First-principles data

scalar-relativistic ωB97M-V predicts that a single gas-phase pair of neutral Mo and Bi atoms (lowest-lying state found, measured from the free-atom dissociation limit) (remark: not checked against measurements; lacks spin-orbit coupling, which matters here) has an interatomic potential energy U(r) at r = 1.2 Å of 133.6 eV, an interatomic potential energy U(r) at r = 1.3 Å of 90.31 eV, an interatomic potential energy U(r) at r = 1.4 Å of 61.42 eV, an interatomic potential energy U(r) at r = 1.5 Å of 41.84 eV, an interatomic potential energy U(r) at r = 1.6 Å of 27.78 eV and an interatomic potential energy U(r) at r = 1.8 Å of 11.26 eV. PBEsol (partly with r²SCAN force constants) + T-matrix and Boltzmann transport predicts that Ti on Ga's site in alpha-Ga2O3 in R-3c (charge +1, no free-carrier scattering, 1e20 defects/cm³, 300 K, relaxation-time approximation) (remark: the same calculation in r2SCAN missed its lab check on dopants that give free carriers; the defect's scattering is probably a little low) has a cut-off frequency below which phonon modes account for 50% of the lattice heat conduction of 2.5 THz and a phonon MFP at 50% thermal conductivity accumulation of 65 nm. PBE0-D3(BJ) predicts that the gas-phase reaction Ir(C5Me5)(cod) + H2 → IrH(cod) + C5Me5H (cod: 1,5-cyclooctadiene) (remark: not checked against measurements) has a heat of reaction at 298 K (ΔH, negative if exothermic) of 247.7 kJ mol⁻¹ and a ΔS_rxn at 298 K and 1 bar of 84 J/(mol K). scalar-relativistic r²SCAN predicts that a single gas-phase pair of neutral Li and B atoms (lowest-energy state found, separate α and β spatial orbitals) has an expectation value of the S² operator with the atoms 0.6 Å apart of 2.02, an expectation value of the S² operator with the atoms 0.7 Å apart of 2.03, an expectation value of the S² operator with the atoms 0.8 Å apart of 2.04, an expectation value of the S² operator with the atoms 0.9 Å apart of 2.06, an expectation value of the S² operator with the atoms 1 Å apart of 2.07 and an expectation value of the S² operator with the atoms 1.1 Å apart of 2.08. rev-vdW-DF2 predicts that SiCl4 adsorbed on the Si-terminated Mo5Si3(110) surface (remark: this method missed its lab check on binding energies) has a ΔG_ads (harmonic approximation, 200 °C, 10 Pa) of 0.78 eV, a ΔG_ads (harmonic approximation, 300 °C, 10 Pa) of 1.00 eV and a ΔG_ads (harmonic approximation, 400 °C, 10 Pa) of 1.23 eV. LDA on r²SCAN+rVV10 geometries predicts that an M-phase (P21/c) HfO2 (-101) film with 8 layers of metal ions and vacuum on both sides (O adatoms bound as peroxide, 3 per 35 Å² on each surface) (remark: not checked against measurements) has a surface energy (mean of both faces, relative to the crystal and free O2 at 0 K) of 1.85 J m⁻², an E_form from bulk monoclinic P21/c and free molecular O2 at 0 K of 501.6 meV per cation, an adsorption energy per O atom as peroxide, relative to the bare film and O2 (negative if favorable) of 0.101 eV and a vacuum-level difference ΔE_vac between the two sides (absolute value) of 0.00 eV. LAK on r²SCAN geometries gives an O atom (bonded to 1 In, 1 Ga and 1 Zn; 3.91 Å from the defect) at an O vacancy (charge 0; the missing O was bonded to 1 In, 1 Ga and 1 Zn; nearest metals Ga at 1.4 Å, In at 1.8 Å, Zn at 2.4 Å, Zn at 3.2 Å and Zn at 3.3 Å) in amorphous oxide with a metal composition of In:Ga:Zn = 1:1:2 (remark: such values missed their lab check; a learned potential made the glass) a ¹⁷O NMR quadrupolar coupling parameter C_Q of 5.01 MHz. HSE06 gives a vacancy on the N sublattice in β-silicon nitride (charge 0, spin 1/2, on the N site with 3 Si at a mean 1.73 Å, about Cs symmetry, nucleus: Si with 3 N at 1.75 to 1.77 Å, 2.99 Å from the atom with the most spin) a Voronoi atomic spin population ρ of 0.102 electrons, a N_s↑ − N_s↓ in the atom's PAW sphere of 0.008 electrons, a p-orbital spin population in the atom's PAW sphere of 0.019 electrons and a d-projected spin magnetization within the atom's PAW sphere of 0.012 electrons. HSE06 gives V_N near the Si3N4/Si(001) interface (0.2 Å deep in the a-Si3N4 layer measured from interface 2, bonded to 3 Si) (remark: one site in one model) a net spin polarization N↑ − N↓ in charge state +1 of 0.00 μB and a d(Si–Si), shortest across the vacancy in the +1 charge state of 2.41 Å. harmonic transition-state theory on r²SCAN+rVV10//rev-vdW-DF2 gives the reaction W(CH3)Br4* → WBr4* + CH3* on W(110) (remark: the same calculation in rev-vdW-DF2 missed its lab check on barriers; the saddle has no imaginary mode on a rigid slab; a reactant or product has no intact minimum; further bonds break past the saddle) a common logarithm of the rate constant of the back reaction in s⁻¹ per site, at 300 °C and unit coverages of 2.8. rev-vdW-DF2 gives an adlayer of SiH3 on Mo/Si-terminated tetragonal MoSi2(110) (1.25 nm² cell) (remark: not checked against measurements) an E_f per adsorbate at 0.8 nm⁻² (average, referenced to SiH4(g) and H2(g)) of -1.03 eV, an E_f per adsorbate at 2.4 nm⁻² (average, referenced to SiH4(g) and H2(g)) of -1.06 eV, an E_f per adsorbate at 3.2 nm⁻² (average, referenced to SiH4(g) and H2(g)) of -1.07 eV, an E_f per adsorbate at 4.0 nm⁻² (average, referenced to SiH4(g) and H2(g)) of -1.07 eV, an E_f per adsorbate at 4.8 nm⁻² (average, referenced to SiH4(g) and H2(g)) of -1.03 eV and an E_f per adsorbate at 5.6 nm⁻² (average, referenced to SiH4(g) and H2(g)) of -0.99 eV. ωB97M-V//ωB97X-D3(BJ) predicts that the gas-phase dissociation P(SiH3)⁻ → P + SiH3⁻ (remark: not checked against measurements) has a 0 K dissociation energy of 2.92 eV.